Computed values

SrPb3O4 in I4mm, No. 107 by hybrid DFT (HSE06) (remark: doubtful: it includes the strain energy of another functional's geometry) → ΔE_mix vs. P4/nmm PbO and P4/nmm SrO 4.630 meV atom⁻¹
Sr3PbO4 in I4mm, No. 107 by r2SCAN+rVV10 (remark: doubtful: the cell and its end members may not have kept one structure) → ΔE_mix vs. P4/nmm PbO and P4/nmm SrO -10.40 meV atom⁻¹